DFT results

Crystal	Space group	Case	Method	Remark	Result
AgNCO	Cmcm, #63	-	RPA@r2SCAN	-	formation energy 0.46 eV per atom
PbTi2O5	Pmmn, #59	P = 3 GPa	GLLB-SC	-	calculated direct band gap 3.691 eV
CdAl4As4Te	R3m, #160	-	GGA-PBEsol	-	calculated direct band gap 0.728 eV
BaAgBSe3	C2/m, #12	P = 6 GPa	DD-RSH-CAM	-	calculated direct band gap 1.868 eV
MgZnGe2O6	C2/c, #15	-	HISS+SOC	-	calculated bandgap energy 5.49 eV
MgZn2Se3	P31m, #157	-	AM05	-	electron band mass 0.13 m0
Sr2ScAlO6	Fm-3m, #225	-	SCAN	-	calculated bandgap energy 0.00 eV
Pd4AgGaP	P4/mmm, #123	-	HSE	-	min. optical phonon freq. at Γ (imag. as negative) 71.48 cm^-1
Nb4Co	I4/m, #87	-	SOGGA11	-	V/N 16.5 Å³/atom
GaSiO3	P-31m, #162	-	PET-OMat-S (machine-learned potential)	-	elastic modulus C44 36.65 GPa; Poisson's ratio from the Hill-averaged bulk and shear moduli 0.283; longitudinal acoustic velocity (polycrystalline average) 7.468 km s⁻¹; transverse sound velocity vt of the polycrystalline aggregate 4.109 km s⁻¹; Debye temperature from elastic constants 599.1 K
SrAg2PbCl6	R-3	+1.5% uniaxial strain along [1-100], other dimensions held	HSE	without LO-TO splitting	ω_max(Γ) 219 cm^-1
GaB4As3PSb	P1, #1	-2.4% [100] uniaxial strain	r²SCAN	-	calculated bandgap energy 0.92 eV
Hf2ZnGa5	Cmmm, #65	-	GGA-PBEsol	-	min. optical phonon freq. at Γ (imag. as negative) 12.85 cm^-1
BaSr2Sb2	P-3m1, #164	-	GLLB-SC	-	hole conductivity effective mass (directional harmonic mean) 0.645 m0
TaWRu6	P4/mmm, #123	-	HISS+SOC	-	electronic DOS in a window of about ±0.2 eV centered on the Fermi energy 0.765 states/eV per atom
Ca3EuSn8	P-3m1, #164	-	HISS	-	electronic DOS in a window of about ±0.4 eV centered on the Fermi energy 0.114 states/eV per atom; near-EF spin polarization 6.78 %; maximum phonon frequency at Γ (simulation cell) 178.3 cm^-1; largest atomic spin magnetic moment 7.019 μB; ΔH_mix relative to CaSn2 (P-3m1) and EuSn2 (P-3m1) -0.866 meV/atom
Ba4SiGeO4Se4	Pm	-	HSE	-	calculated bandgap energy 3.14 eV
Co2As2O7	C2/m	at 15 GPa	r²SCAN	without LO-TO splitting	ω_max(Γ) 1066 cm^-1
La4Pd3PtBi4	P-43m, #215	-	GGA-PBEsol	-	min. optical phonon freq. at Γ (imag. as negative) 66.31 cm^-1
Sr2ThLi2Se5	C2/m, #12	cell parameters taken from Sr2ThLi2S5	GGA-PBEsol	without LO-TO splitting	ω_max(Γ) 478 cm^-1
Pt2IrZn	Cmmm, #65	cell parameters taken from Pt2NiZn	r²SCAN	-	λep 0.404; electronic MFP λe (T = 300 K) 7.700 nm
BePbS2	Pmc21, #26	-	HSE	-	V/N 23.7 Å³/atom
RbAlSi	P-6m2, #187	-	GAM	-	electron band mass 0.32 m0
CaZn4Se4Te	Imm2, #44	-	HSE	-	calculated direct band gap 2.035 eV
Pb5SnTe6	C2/m, #12	+2.25% equibiaxial strain in (100)	r²SCAN	-	min. optical phonon freq. at Γ (imag. as negative) -42.64 cm^-1
MgTa2S6	C2/m, #12	-	MS0	doubtful: it includes the strain energy of another functional's geometry	formation energy -0.89 eV per atom
Ga3AlN3P	P3m1, #156	-	HSE12	-	electronic DOS in a window of about ±0.2 eV centered on the Fermi energy 0.018 states/eV per atom
Y2HfO3	I4/mmm, #139	cell parameters taken from Y2HfN3	rMS-RPBEl	-	calculated bandgap energy 0.00 eV
Te	P3121, #152	+1% [0001] uniaxial strain	PBEsol+D3(BJ)	doubtful: it relaxed to a cell whose proportions differ from the given one's by over 8%	min. optical phonon freq. at Γ (imag. as negative) 75.92 cm^-1
rutile WO2	P42/mnm, #136	+1% equibiaxial strain in (100)	GGA-PBEsol	-	calculated bandgap energy 0.00 eV
Cd2Al	P-62m, #189	cell parameters taken from Ag2Al	GGA-PBEsol	doubtful	electronic DOS in a window of about ±0.2 eV centered on the Fermi energy 0.447 states/eV per atom
B7NSb6	R3, #146	-	SCAN0	-	calculated direct band gap 3.113 eV